Simulation summary

We ran DFT-PBE on zirconium hafnium silicide (Zr3Hf5Si8) [No. 25] (at p = 2 GPa) and found that its lattice parameter a is 3.897 angstrom, its lattice parameter b is 7.533 angstrom, its unit-cell edge length c is 9.650 angstrom, its density ρ is 8.153 g/cm^3, its mean nearest-neighbour distance is 2.715 angstrom and its first-shell ⟨d⟩ at the Hf site is 2.944 angstrom.